Compound  System  Theory  Remark  Result
amorphous Ga-Zn mixed oxide with a molar Ga-to-Zn ratio of 1:1  Ga atom (neighbours O at 1.83, 1.87, 1.89 and 1.91 Å; nearest metal Ga at 3.08 Å; 4.4 Å from the defect) at an O vacancy holding one H (charge 0; as H on metal; the missing O was bonded to 1 Ga and 3 Zn; nearest metals Zn at 1.7 Å, Zn at 2.0 Å, Ga at 2.2 Å, Zn at 2.7 Å and Ga at 3.3 Å)  LAK on r2SCAN geometries  a learned potential made the glass; this form is never the stable one in HSE06  s-orbital spin population in the atom's PAW sphere 0.001 electrons; p contribution to the atom's net spin in its projector augmented-wave (PAW) sphere 0.001 electrons; atomic d spin population ρ_d within the PAW radius 0.000 electrons
a-InGaZnO4 obtained at a quenching rate of 3 K ps⁻¹  Ga atom (neighbours O at 1.84, 1.86, 1.86 and 1.88 Å; nearest metal Zn at 2.96 Å; 2.57 Å from the defect) at interstitial H (charge 0; as H on metal; nearest metals Zn at 1.7 Å, In at 2.4 Å, Ga at 2.5 Å, Ga at 2.6 Å and In at 3.0 Å)  HSE06 on r2SCAN geometries  a learned potential made the glass; this form is never the stable one in HSE06  s-orbital spin population in the atom's PAW sphere -0.002 electrons; p contribution to the atom's net spin in its projector augmented-wave (PAW) sphere -0.002 electrons; atomic d spin population ρ_d within the PAW radius 0.000 electrons
amorphous In-Zn mixed oxide with a molar In-to-Zn ratio of 1:2  O atom (neighbours Zn at 1.96 Å (which has 4 O), Zn at 2.00 Å (5 O), In at 2.19 Å (6 O), In at 2.31 Å (6 O); H at 2.23 Å; 2.23 Å from the defect) at interstitial H (charge 0; as H on metal; nearest metals Zn at 1.7 Å, In at 2.1 Å, In at 2.5 Å, Zn at 2.9 Å and Zn at 3.0 Å)  HSE06 on r2SCAN geometries  a learned potential made the glass; the structure isn't a minimum in HSE06; this form is never the stable one in HSE06  s-orbital spin population in the atom's PAW sphere 0.006 electrons; p contribution to the atom's net spin in its projector augmented-wave (PAW) sphere 0.154 electrons
amorphous In-Ga mixed oxide with a molar In-to-Ga ratio of 3:1  O atom (neighbours Ga at 1.86 Å (which has 3 O), In at 2.21 Å (6 O), In at 2.27 Å (5 O); 3.04 Å from the defect) at an O vacancy (charge +1; the missing O was bonded to 2 In and 1 Ga; nearest metals Ga at 1.8 Å, In at 2.5 Å, In at 2.6 Å, Ga at 2.9 Å and In at 3.6 Å)  LAK on r2SCAN geometries  a learned potential made the glass; it may ionize in a larger cell; this form is never the stable one in HSE06  s-orbital spin population in the atom's PAW sphere 0.005 electrons; p contribution to the atom's net spin in its projector augmented-wave (PAW) sphere 0.063 electrons
amorphous Ga-Zn mixed oxide with a molar Ga-to-Zn ratio of 1:2  Zn atom (neighbours O at 1.94, 2.01, 2.03 and 2.08 Å; H at 1.73 Å; nearest metal Ga at 2.72 Å; 1.73 Å from the defect) at interstitial H (charge 0; as H on metal; nearest metals Zn at 1.7 Å, Zn at 1.9 Å, Zn at 2.9 Å, Zn at 3.0 Å and Ga at 3.1 Å)  LAK on r2SCAN geometries  a learned potential made the glass; this form is never the stable one in HSE06  s-orbital spin population in the atom's PAW sphere -0.012 electrons; p contribution to the atom's net spin in its projector augmented-wave (PAW) sphere -0.001 electrons; atomic d spin population ρ_d within the PAW radius 0.096 electrons
amorphous In-Ga oxide (In:Ga = 1:5)  H atom (neighbours Ga at 1.68 Å (which has 4 O), In at 2.00 Å (5 O); nearest O at 2.52 and 2.54 Å; H at 2.20 Å) at an O vacancy holding two H (charge +1; as two H on metals; the missing O was bonded to 1 In and 3 Ga; nearest metals Ga at 2.1 Å, Ga at 2.3 Å, In at 2.3 Å, Ga at 2.9 Å and In at 3.6 Å)  DFT (r2SCAN)  a learned potential made the glass; the structure isn't a minimum in HSE06; this form is never the stable one in HSE06  s-orbital spin population in the atom's PAW sphere 0.019 electrons
amorphous In-Ga oxide (In:Ga = 2:1)  O atom (neighbours Ga at 1.84 Å (which has 3 O), In at 2.10 Å (6 O), In at 2.11 Å (5 O); 3.34 Å from the defect) at an O vacancy (charge +1; the missing O was bonded to 2 In and 2 Ga; nearest metals Ga at 1.8 Å, In at 2.5 Å, Ga at 2.6 Å, In at 2.8 Å and Ga at 3.4 Å)  HSE06 on r2SCAN geometries  a learned potential made the glass; it may ionize in a larger cell; this form is never the stable one in HSE06  s-orbital spin population in the atom's PAW sphere 0.006 electrons; p contribution to the atom's net spin in its projector augmented-wave (PAW) sphere 0.025 electrons
a-InGaZnO (In:Ga:Zn = 1:3:6)  Ga atom (neighbours O at 1.83, 1.83, 1.86 and 1.89 Å; nearest metal Zn at 2.74 Å; 4.77 Å from the defect) at an O vacancy (charge +1; the missing O was bonded to 2 Ga and 1 Zn; nearest metals Ga at 1.7 Å, Zn at 2.6 Å, Zn at 3.1 Å, Ga at 3.2 Å and Zn at 3.5 Å)  DFT (r2SCAN)  a learned potential made the glass; this form is never the stable one in HSE06  s-orbital spin population in the atom's PAW sphere 0.005 electrons; p contribution to the atom's net spin in its projector augmented-wave (PAW) sphere 0.003 electrons; atomic d spin population ρ_d within the PAW radius 0.001 electrons
a-InGaZnO (In:Ga:Zn = 2:1:2)  In atom (neighbours O at 2.05, 2.13, 2.17, 2.17 and 2.33 Å; nearest metal Ga at 2.99 Å; 4.63 Å from the defect) at an O vacancy holding one H (charge 0; as H on metal; the missing O was bonded to 3 In and 1 Ga; nearest metals Ga at 1.8 Å, In at 2.4 Å, In at 2.5 Å, In at 2.6 Å and Ga at 3.4 Å)  HSE06 on r2SCAN geometries  a learned potential made the glass; it may ionize in a larger cell; this form is never the stable one in HSE06  s-orbital spin population in the atom's PAW sphere 0.006 electrons; p contribution to the atom's net spin in its projector augmented-wave (PAW) sphere 0.000 electrons; atomic d spin population ρ_d within the PAW radius 0.000 electrons
Ga2O3 in the amorphous phase  O atom (neighbours Ga at 1.85 Å (which has 5 O), Ga at 1.95 Å (5 O), Ga at 2.02 Å (5 O); H at 2.28 Å; 2.28 Å from the defect) at interstitial H (charge 0; as unbonded H; nearest metals Ga at 2.4 Å, Ga at 2.4 Å, Ga at 2.5 Å, Ga at 2.7 Å and Ga at 3.0 Å)  DFT (r2SCAN)  a learned potential made the glass; this form is never the stable one in HSE06  s-orbital spin population in the atom's PAW sphere 0.004 electrons; p contribution to the atom's net spin in its projector augmented-wave (PAW) sphere 0.066 electrons
a-InGaZnO (In:Ga:Zn = 3:1:2)  In atom (neighbours O at 2.05, 2.09, 2.12, 2.32, 2.38 and 2.48 Å; nearest metal Zn at 3.13 Å; 4.02 Å from the defect) at an O vacancy (charge +1; the missing O was bonded to 1 In, 1 Ga and 2 Zn; nearest metals Ga at 1.8 Å, In at 2.0 Å, Zn at 2.6 Å, Zn at 2.8 Å and Zn at 2.9 Å)  DFT (r2SCAN)  a learned potential made the glass; the structure isn't a minimum in HSE06; this form is never the stable one in HSE06  s-orbital spin population in the atom's PAW sphere 0.003 electrons; p contribution to the atom's net spin in its projector augmented-wave (PAW) sphere 0.003 electrons; atomic d spin population ρ_d within the PAW radius 0.002 electrons
a-InGaZnO (In:Ga:Zn = 1:2:1)  Zn atom (neighbours O at 1.92, 2.01, 2.05 and 2.14 Å; nearest metal Ga at 2.82 Å; 1.84 Å from the defect) at an O vacancy (charge +1; the missing O was bonded to 1 In and 2 Zn; nearest metals Zn at 1.8 Å, In at 1.8 Å, Zn at 1.9 Å, Ga at 3.5 Å and Ga at 3.7 Å)  HSE06 on r2SCAN geometries  a learned potential made the glass; this form is never the stable one in HSE06  s-orbital spin population in the atom's PAW sphere 0.012 electrons; p contribution to the atom's net spin in its projector augmented-wave (PAW) sphere 0.012 electrons; atomic d spin population ρ_d within the PAW radius 0.009 electrons